Simulation summary

* Si, Fe(Si) center, most favourable atomic arrangement for each defect charge: HSE06 (remark: the spin is unsure) transition level above valence band (0/-1) 0.40 eV, pressure coefficient of the transition level's height above the valence band (0/-1) 5 meV/GPa, pressure coefficient of the transition level's depth below the conduction band (0/-1) -23 meV/GPa
* gaseous Li(O2CH), name: (formato)lithium: ωB97M-V//ωB97X-D3(BJ) O 2p share of the orbital emptied by vertical ionization 99 %, root-mean-square radius of the orbital emptied by vertical ionization 1.4 Å